Calculated properties

formula; space group; measured; functional; result
AsTeSe2; P1; -; rev-vdW-DF2; "density ρ 5.02 g/cm3; ΔE vs. competing phases 99 meV/atom"
FePd4; I4/m; -; r2SCAN; "density ρ 11.01 g/cm3; ΔE vs. competing phases 26 meV/atom; E_coh 4.34 eV per atom; electronic DOS g(EF) 0.82 per eV per atom"
RbSn3As3; Pnma; -; r2SCAN; "density ρ 5.03 g/cm3; ΔE vs. competing phases -58 meV/atom; E_coh 3.03 eV per atom"
CaNi5; P6/mmm; density = 6.5 g/cm³; r2SCAN+rVV10; "density ρ 6.98 g/cm3; ΔE vs. competing phases 7 meV/atom; E_coh 4.52 eV per atom; electronic DOS g(EF) 0.86 per eV per atom"
calcium fluoride; Fm-3m; density = 3.2 g/cm³ (fluorite, colorless), cohesive energy = 5.36 eV per atom (heats of formation); r2SCAN; "density ρ 3.22 g/cm3; ΔE vs. competing phases -1359 meV/atom; E_coh 5.53 eV per atom"
ordered BaHf0.75Ti0.25O3; P4/mmm; -; r2SCAN; "density ρ 7.78 g/cm3; ΔE vs. competing phases 10 meV/atom; E_coh 6.88 eV per atom"
LaPd2; Cmcm; -; r2SCAN; "density ρ 9.17 g/cm3; ΔE vs. competing phases 22 meV/atom; E_coh 4.88 eV per atom; electronic DOS g(EF) 0.43 per eV per atom"
SrGeSe2; Pmc2_1; -; r2SCAN; "density ρ 5.01 g/cm3; ΔE vs. competing phases 50 meV/atom; E_coh 3.96 eV per atom"
MgNi6ZnN2; Fm-3m; -; r2SCAN; "density ρ 7.39 g/cm3; ΔE vs. competing phases 60 meV/atom; E_coh 4.23 eV per atom; electronic DOS g(EF) 0.52 per eV per atom"
Sc6Al2N; Fm-3m; -; r2SCAN; "density ρ 3.22 g/cm3; ΔE vs. competing phases 50 meV/atom; E_coh 4.76 eV per atom; electronic DOS g(EF) 0.90 per eV per atom"
CaBi4O9; Cmc2_1; -; r2SCAN+rVV10; "density ρ 8.52 g/cm3; ΔE vs. competing phases -2 meV/atom; E_coh 4.22 eV per atom"
Li3BaP2; C2/m; -; r2SCAN+rVV10; "density ρ 3.13 g/cm3; ΔE vs. competing phases 5 meV/atom; E_coh 3.33 eV per atom"
Pd6Ag3Ge; C2/m; -; r2SCAN; "density ρ 10.98 g/cm3; ΔE vs. competing phases 31 meV/atom; E_coh 3.90 eV per atom; electronic DOS g(EF) 0.41 per eV per atom"
LaZnPO; P4/nmm; -; r2SCAN; "density ρ 5.75 g/cm3; ΔE vs. competing phases -111 meV/atom; E_coh 5.00 eV per atom"
PdPtTe3; R-3m; -; rev-vdW-DF2; "density ρ 9.45 g/cm3; ΔE vs. competing phases 9 meV/atom; electronic DOS g(EF) 0.35 per eV per atom"
A15 Mo3Pt; Pm-3n; -; r2SCAN; "density ρ 12.95 g/cm3; ΔE vs. competing phases 70 meV/atom; E_coh 5.75 eV per atom; electronic DOS g(EF) 0.94 per eV per atom"